DFT-PBEsol gives the (010) surface of TaNb [Cmmm] (9.3 Å film) a density of states within about 0.2 eV of the Fermi energy of 1.292 states/eV per atom.

WC predicts that CsTaTe3 [P6_3/mmc] has a density of states within about 0.2 eV of the Fermi energy of 0.460 states/eV per atom.

DFT-PBEsol predicts that AuCuSnBi [P3m1] has a density of states within about 0.2 eV of the Fermi energy of 0.451 states/eV per atom.

DFT-PBEsol predicts that the (110) surface of Nb3MoCo2 [Fmm2] (4.2 Å film) has a density of states within about 0.2 eV of the Fermi energy of 1.192 states/eV per atom.

AM05 predicts that ZrWC2 [P-6m2] has a density of states within about 0.2 eV of the Fermi energy of 0.639 states/eV per atom and an avg. Fermi velocity v_F of 3.141 10⁵ m/s.

r2SCAN+SOC predicts that a (001)-oriented surface of thorium dodecaboride [Fm-3m] (11.3 Å film) (remark: doubtful: the average over energy may be far from the value at the Fermi level itself, and can even change the other way) has a density of states within about 0.2 eV of the Fermi energy of 0.271 states/eV per atom.

DFT-PBE gives a thin film exposing the (10-10) face of Fe2Ni (about 10 Å thick ({211} on the underlying cubic axes), with Mn for the outermost Fe) a density of states within about 0.2 eV of the Fermi energy of 1.109 states/eV per atom, a spin polarisation in the vicinity of the Fermi level of -61.59 % and a maximum local spin moment of 3.579 Bohr magnetons.

DFT-r2SCAN predicts that a (111)-oriented surface of L12 Fe3Ge (10.5 Å film) has a density of states within about 0.2 eV of the Fermi energy of 0.718 states/eV per atom, a spin polarisation in the vicinity of the Fermi level of -26.25 % and a maximum local spin moment of 2.811 Bohr magnetons.

PBE+rVV10L predicts that face-centered cubic palladium (remark: doubtful: the average over energy may be far from the value at the Fermi level itself, and can even change the other way) has a density of states within about 0.2 eV of the Fermi energy of 2.134 states/eV per atom.

DFT-PBEsol gives a (110)-oriented surface of chromium tetraboride [Immm] (7.3 Å film) (remark: doubtful) a density of states within about 0.2 eV of the Fermi energy of 0.387 states/eV per atom.

DFT-PBE predicts that a (10-10)-oriented surface of PdNi2 [P-3m1] (11.4 Å film) (remark: doubtful) has a density of states within about 0.2 eV of the Fermi energy of 1.657 states/eV per atom and a maximum local spin moment of 0.837 Bohr magnetons.

DFT-PBEsol predicts that a (0001)-oriented surface of hcp ruthenium [P6_3/mmc] (12.9 Å film) has a density of states within about 0.2 eV of the Fermi energy of 1.005 states/eV per atom.

DFT-r2SCAN predicts that tungsten diphosphide [Cmc2_1] has a density of states within about 0.2 eV of the Fermi energy of 0.163 states/eV per atom.

DFT-PBE predicts that the (001) surface of Mo2Re [Fmmm] (13.2 Å film) has a density of states within about 0.2 eV of the Fermi energy of 1.078 states/eV per atom.

DFT-PBE gives a (11-20)-oriented surface of HfNbC2 [P-6m2] (4.8 Å film) a density of states within about 0.2 eV of the Fermi energy of 0.664 states/eV per atom.

DFT-PBEsol predicts that Pt2CuAl6 [P-3m1] has a density of states within about 0.2 eV of the Fermi energy of 0.345 states/eV per atom.

DFT-PBE gives the (010) surface of NbMnP [Pnma] (5.4 Å film) a density of states within about 0.2 eV of the Fermi energy of 0.869 states/eV per atom, a spin polarisation in the vicinity of the Fermi level of -6.06 % and a maximum local spin moment of 2.976 Bohr magnetons.

DFT-PBEsol gives the (001) surface of rock-salt HfN [Fm-3m] (9.1 Å film) a density of states within about 0.2 eV of the Fermi energy of 0.383 states/eV per atom.

DFT-PBEsol predicts that a freestanding sheet of HfZrSe2Te2 [Pm] (2 layers) (remark: doubtful: the k-mesh, or the interpolation on it, may be too coarse) has a density of states within about 0.2 eV of the Fermi energy of 0.203 states/eV per atom.

DFT-r2SCAN gives HfTiSi4 [F222] a density of states within about 0.2 eV of the Fermi energy of 0.317 states/eV per atom.

DFT (LDA) predicts that a freestanding sheet of TiSTe [P3m1] (1 layer) (remark: doubtful) has a density of states within about 0.2 eV of the Fermi energy of 0.395 states/eV per atom.

DFT (LDA) predicts that Cd3S2Se [P-3m1] has a density of states within about 0.2 eV of the Fermi energy of 0.248 states/eV per atom.

DFT-PBEsol gives Hf3CN2 [Immm] a density of states within about 0.2 eV of the Fermi energy of 0.257 states/eV per atom.

r2SCAN+rVV10 predicts that a (001)-oriented surface of Zr2TiN3 [I4/mmm] (20.3 Å film) has a density of states within about 0.2 eV of the Fermi energy of 0.354 states/eV per atom.